compound & symmetry & functional & cell volume per atom [Å3/atom] \\
\hline
HgPbPd2 & Fm-3m & r²SCAN+rVV10 & 18 \\
AsCuF7Sr & Pc & DFT-r2SCAN & 14 \\